First-principles data

Crystal; System; Theory; Remark; (+5/+4) charge transition level above the a-In2O3 VBM [eV]
N_O with added H near the a-HfO2/a-In2O3 interface; 5.5 Å deep in a-In2O3, measured from interface 1; TASK; "one site in one model; one charge is only metastable; the glass itself may hold the carrier; the passivant doesn't stay bonded at the defect; a nearby site is lower; a lower state of another sort isn't counted; includes a wider rearrangement of the stack; an unsure charge correction; the same calculation in HSE06 missed its lab check"; 2.41